First-principles data

bond cleavage in isolated PdH⁻ to give Pd + H⁻ was studied in ωB97M-V//ωB97X-D3(BJ) (remark: not checked against measurements), where its dissociation energy at 0 K equals 2.38 eV. Within ωB97M-V//ωB97X-D3(BJ), the gas-phase dissociation Ru(EtCp)(CO)2⁻ → Ru(CO)2 + EtCp⁻ (remark: not checked against measurements) is found to have a dissociation energy at 0 K of 4.20 eV. Within ωB97M-V//ωB97X-D3(BJ), the gas-phase dissociation BiMe3⁺ → BiMe2⁺ + CH3 (remark: not checked against measurements) is found to have a dissociation energy at 0 K of 1.35 eV. Within ωB97M-V//ωB97X-D3(BJ), the gas-phase dissociation WF5(NHMe)⁻ → WF4(NHMe)⁻ + F (remark: not checked against measurements) is found to have a dissociation energy at 0 K of 5.48 eV. Within ωB97M-V//ωB97X-D3(BJ), anion dissociation (ScCl2(NCO)⁻ → ScCl(NCO)⁻ + Cl, gas phase) (remark: not checked against measurements) is found to have a dissociation energy at 0 K of 5.46 eV. the gas-phase dissociation acnac⁻ → CH3C(O)CHC(CH3)NCH2⁻ + H (parent molecule: the neutral radical of the 4-methylamino-3-penten-2-onato ligand) was studied in ωB97M-V//ωB97X-D3(BJ) (remark: not checked against measurements), where its dissociation energy at 0 K equals 3.45 eV. Within ωB97M-V//ωB97X-D3(BJ), the dissociation of BF2(OH2)⁺ into BF2 and H2O⁺ in the gas phase (remark: not checked against measurements) is found to have a dissociation energy at 0 K of 7.09 eV. the gas-phase dissociation Hacnac⁺ → CH3NHC(CH3)CHCO + CH3⁺ (parent molecule: 4-methylamino-3-penten-2-one) was studied in ωB97M-V//ωB97X-D3(BJ) (remark: not checked against measurements), where its dissociation energy at 0 K equals 5.82 eV. Within ωB97M-V//ωB97X-D3(BJ), anion dissociation (MoBr2(CO)2⁻ → MoBr(CO)2⁻ + Br, gas phase) (remark: not checked against measurements) is found to have a dissociation energy at 0 K of 3.86 eV. Within ωB97M-V//ωB97X-D3(BJ), LuF2⁻(g) → LuF(g) + F⁻(g) (remark: not checked against measurements) is found to have a dissociation energy at 0 K of 3.77 eV. Within ωB97M-V//ωB97X-D3(BJ), the gas-phase dissociation MoMeCl4⁻ → MoCl4 + CH3⁻ (remark: not checked against measurements) is found to have a dissociation energy at 0 K of 4.74 eV. the gas-phase dissociation SnMe2Br⁻ → SnMeBr⁻ + CH3 was studied in ωB97M-V//ωB97X-D3(BJ) (remark: not checked against measurements), where its dissociation energy at 0 K equals 2.51 eV. Within ωB97M-V//ωB97X-D3(BJ), the gas-phase dissociation 2-C5F8⁺ → CF3CF2CCCF2⁺ + F (parent molecule: octafluoro-2-pentyne) (remark: not checked against measurements) is found to have a dissociation energy at 0 K of 1.77 eV. the gas-phase dissociation GeCl(NMe2)2⁺ → GeCl(NMe2)⁺ + NMe2 was studied in ωB97M-V//ωB97X-D3(BJ) (remark: not checked against measurements), where its dissociation energy at 0 K equals 2.74 eV. anion dissociation (SiFBr⁻ → SiBr⁻ + F, gas phase) was studied in ωB97M-V//ωB97X-D3(BJ) (remark: not checked against measurements), where its dissociation energy at 0 K equals 5.93 eV. the gas-phase dissociation AlMe(SiMe3)⁺ → AlMe + SiMe3⁺ was studied in ωB97M-V//ωB97X-D3(BJ) (remark: not checked against measurements), where its dissociation energy at 0 K equals 1.83 eV. Within ωB97M-V//ωB97X-D3(BJ), the gas-phase dissociation GeH2(vinyl)⁻ → GeH(vinyl)⁻ + H (remark: not checked against measurements) is found to have a dissociation energy at 0 K of 2.91 eV. Within ωB97M-V//ωB97X-D3(BJ), the gas-phase dissociation GeCp(OH)⁺ (rearranged) → Ge(OH)⁺ + Cp (remark: not checked against measurements) is found to have a dissociation energy at 0 K of 1.36 eV. Within ωB97M-V//ωB97X-D3(BJ), the reaction TiCl3(NH3)⁺(g) → TiCl2(NH3)⁺(g) + Cl(g) (remark: not checked against measurements; unsure, as CCSD(T) disagrees) is found to have a dissociation energy at 0 K of 3.68 eV. Within ωB97M-V//ωB97X-D3(BJ), the reaction Ge2H6⁺(g) → GeH2(GeH3)⁺(g) + H(g) (remark: not checked against measurements) is found to have a dissociation energy at 0 K of 1.58 eV. the gas-phase fragmentation of SnBr⁺ to Br⁺ and neutral Sn was studied in ωB97M-V//ωB97X-D3(BJ) (remark: not checked against measurements; an atom's spin-orbit lowering may be too small), where its dissociation energy at 0 K equals 7.90 eV. Within ωB97M-V//ωB97X-D3(BJ), the gas-phase dissociation InHMe⁺ → InH⁺ + CH3 (remark: not checked against measurements) is found to have a dissociation energy at 0 K of 2.96 eV. the gas-phase dissociation RuCpEt(CO)2⁻ → RuCp(CO)2⁻ + C2H5 was studied in ωB97M-V//ωB97X-D3(BJ) (remark: not checked against measurements), where its dissociation energy at 0 K equals 0.57 eV. the gas-phase dissociation AsH2(OEt)⁺ → AsH(OEt) + H⁺ was studied in ωB97M-V//ωB97X-D3(BJ) (remark: not checked against measurements), where its dissociation energy at 0 K equals 7.36 eV. the gas-phase dissociation Te(CF3)Cl⁺ → Te(CF3)⁺ + Cl was studied in ωB97M-V//ωB97X-D3(BJ) (remark: not checked against measurements), where its dissociation energy at 0 K equals 2.73 eV. Within ωB97M-V//ωB97X-D3(BJ), the gas-phase dissociation InMe2(CH2tBu)⁺ → InMe(CH2tBu)⁺ + CH3 (remark: not checked against measurements) is found to have a dissociation energy at 0 K of 0.70 eV. ClO3⁻(g) → ClO2(g) + O⁻(g) was studied in ωB97M-V//ωB97X-D3(BJ) (remark: not checked against measurements), where its dissociation energy at 0 K equals 4.16 eV. Within ωB97M-V//ωB97X-D3(BJ), the gas-phase dissociation Co(acac)⁻ → Co + acac⁻ (acac: acetylacetonato) (remark: not checked against measurements) is found to have a dissociation energy at 0 K of 1.53 eV. the gas-phase dissociation SiMe(OSiH3)⁻ → SiMe + SiH3O⁻ was studied in ωB97M-V//ωB97X-D3(BJ) (remark: not checked against measurements), where its dissociation energy at 0 K equals 2.52 eV. Within ωB97M-V//ωB97X-D3(BJ), the gas-phase unimolecular decomposition of the WCl4Br cation to WCl4 + Br⁺ (remark: not checked against measurements) is found to have a dissociation energy at 0 K of 4.89 eV. removal of one neutral NH2 fragment from the free WF4(NH2)⁻ ion to leave WF4⁻ was studied in ωB97M-V//ωB97X-D3(BJ) (remark: not checked against measurements), where its dissociation energy at 0 K equals 3.09 eV. Within ωB97M-V//ωB97X-D3(BJ), anion dissociation (TeO2F⁻ → TeOF⁻ + O, gas phase) (remark: not checked against measurements) is found to have a dissociation energy at 0 K of 4.80 eV.